First-principles data

* CeSnO4 (P4/mmm, no. 123): DFT-PBEsol calculated band gap 0.60 eV
* Ag3Zn2 (C2/m): optB88-vdW density of states within about 0.4 eV of the Fermi level 0.251 states/eV per atom
* Fe2CuAl3 (P4/mmm, no. 123), ε_[110] = +0.75%, uniaxial: DFT-PBEsol mean transverse strain -0.173 %
* HfCu2Al (P6_3/mmc, no. 194): r2SCAN+D3(BJ)-ATM formation energy -0.36 eV/atom
* NaErSe2 (R-3m, no. 166): DFT-r2SCAN largest spin moment on one atom 2.963 μB
* Ga3AlP2As2 (P3m1, no. 156), ε_[1-100] = +1.6%, uniaxial: DFT-r2SCAN (remark: doubtful) static dielectric constant 11.6
* YSc2GaN (P4/mmm, no. 123): DFT-r2SCAN resistivity times mean free path, ρλ (along c) 20.50 10⁻¹⁶ Ω m²
* TiMnIrNi (Pmmm): DFT-r2SCAN (remark: not the ground state) magnetic moment 0.95 μB/atom
* InGa3N4 (R3m): DFT-PBEsol (remark: without LO-TO splitting) highest zone-center phonon 709 cm-1
* LiGaC (F-43m, no. 216): PET-OMat-S+D3(BJ) (machine-learned potential) longitudinal speed of sound in a polycrystal 7.628 km/s, transverse speed of sound in a polycrystal 5.066 km/s, elastic Debye temperature 767.6 K
* AgSbSe (Pnma): PET-OMAD-S (machine-learned potential) shear modulus (Hill average) 9.45 GPa, Young's modulus (Hill average) 26.44 GPa, Poisson's ratio (Hill average) 0.399, longitudinal speed of sound in a polycrystal 3.057 km/s, transverse speed of sound in a polycrystal 1.254 km/s, elastic Debye temperature 138.4 K
* Pt5Ni (P4/mmm): OFR2 density of states within about 0.2 eV of the Fermi level 1.518 states/eV per atom, spin polarisation near the Fermi level -3.36 %, largest spin moment on one atom 0.808 μB
* YAuAl2 (Cmcm, no. 63): SevenNet-l3i5 (machine-learned potential) formation energy -0.69 eV/atom
* CdHg3ZnS5 (R3m, no. 160): DFT-r2SCAN formation energy -0.48 eV/atom
* Y10PN (P2/m): DFT-HSE06 calculated band gap 0.00 eV
* germanium diphosphide (Pa-3, no. 205): DFT-PBEsol lowest optical phonon at the zone centre (negative if imaginary) 85.59 cm⁻¹
* Sr4O3 (P-43m): DFT-r2SCAN (remark: doubtful: two programs disagree under PBEsol) highest zone-centre vibration of the computed cell 359.1 cm⁻¹
* CaPtMnSi2 (I-4m2, no. 119): optB88-vdW density of states within about 0.2 eV of the Fermi level 0.735 states/eV per atom, spin polarisation near the Fermi level -49.92 %, largest spin moment on one atom 1.342 μB
* Sn3Si2 (R3m, no. 160): DFT-r2SCAN density 4.765 g/cm³, mean distance to the nearest neighbour 2.576 Å, lattice constant a 4.334 Å, lattice constant c 53.01 Å, mean distance from Si to its 4 nearest neighbours 2.596 Å
* Rb2Na2SeTe (P4mm, no. 99), in the unit cell of Cs2Na2SeTe: DFT-HSE06 calculated band gap 2.48 eV
* Mg2LaZn2 (I4/mmm, no. 139): TM density of states within about 0.2 eV of the Fermi level 0.827 states/eV per atom
* ZrNi2Cu (I4/mmm, no. 139): MACE-MPA-0 (machine-learned potential) elastic constant C44 91.11 GPa, Poisson's ratio (Hill average) 0.325, longitudinal speed of sound in a polycrystal 5.396 km/s, transverse speed of sound in a polycrystal 2.750 km/s, elastic Debye temperature 382.6 K
* Bi2S2Se (R-3m): HSE06+D3(BJ) volume 25.6 Å³/atom
* In2MnZnF6 (Fm-3m), +2% biaxial strain in the (110) plane, other dimensions held: DFT-r2SCAN largest spin moment on one atom 4.456 μB, energy relative to the unstrained cell 5.895 meV/atom, mean in-plane stress, positive in tension 3.051 GPa
* Nb2VMn3 (P4/mmm, no. 123), +1% (110) biaxial strain: DFT-r2SCAN density of states within about 0.2 eV of the Fermi level 0.294 states/eV per atom, energy relative to the unstrained cell 3.197 meV/atom, mean in-plane stress, positive in tension 3.775 GPa
* Ca3FeCu2O6 (C2/m, no. 12): PET-OMat-S (machine-learned potential) lowest optical phonon at the zone centre (negative if imaginary) 115.3 cm⁻¹
* TiIrCu (Cmcm, no. 63): HSEsol volume 13.6 Å³/atom
* AgAuSn8 (C222, no. 21), +2% (100) biaxial strain: vdW-DF-cx volume 26.3 Å³/atom
* BaIn2TeSe3 (C2, no. 5), -1% (100) biaxial strain: PET-OMat-S+D3(BJ) (machine-learned potential) energy relative to the unstrained cell 1.059 meV/atom, mean in-plane stress, positive in tension -0.538 GPa
* Ti3Mo2 (R-3m): MACE-MPA-0 (machine-learned potential) formation energy -0.11 eV/atom
* Ta4Pd (Fmmm, no. 69): DFT-PBEsol calculated band gap 0.00 eV
* YLaAl4 (F-43m, no. 216): DFT-r2SCAN (remark: without LO-TO splitting) highest zone-center phonon 354 cm-1